Computed values

BaSr3Y2O6 in C2 by r2SCAN (remark: doubtful: it includes the strain energy of another functional's geometry) -> ΔEf -2.97 eV atom⁻¹
Mg₂Lu₂Pt₃ in R-3m by OFR2 (remark: doubtful: it includes the strain energy of another functional's geometry) -> ΔEf -0.99 eV atom⁻¹
Nb₃TiSi₂Sn₂ in P-3m1, P-3m1-type order, 5% pairs of dissimilar atoms by HSE06 (remark: doubtful: it includes the strain energy of another functional's geometry) -> ΔEf -0.32 eV atom⁻¹
Na₂AgBiS₄ in P-42c, P-4-type order, 67% pairs of dissimilar atoms by AM05 (remark: doubtful: it includes the strain energy of another functional's geometry) -> ΔEf -0.36 eV atom⁻¹